{"formula": "Li4Cu3Mn5O16", "sg": "C2/m", "xc": "r2SCAN", "energy of formation [eV/atom]": -1.79}
{"formula": "CuSbTe2", "sg": "Pnma", "case": "(001)-oriented surface", "xc": "r2SCAN+rVV10", "surface energy [J/m2]": 0.23}
{"formula": "Zn2Co3O8", "sg": "P63mc", "xc": "r2SCAN+U", "energy of formation [eV/atom]": -1.18}
{"formula": "TaPt12Al3", "sg": "P4/mmm", "xc": "r2SCAN", "volume [Å³/atom]": 14.9}
{"formula": "LuBi3O6", "sg": "R-3", "xc": "r2SCANh", "net moment [μB/atom]": 0.00}
{"formula": "LiCdInSe3", "sg": "P21", "xc": "r2SCAN+rVV10", "net moment [μB/atom]": 0.00}
{"formula": "ScHf3Si4", "sg": "Pm", "case": "(100)-oriented surface", "xc": "r2SCAN", "surface energy [J/m2]": 1.75}
{"formula": "Ca3Pd2Al9", "sg": "Immm", "case": "(001) surface", "xc": "r2SCAN+rVV10", "surface energy [J/m2]": 1.24}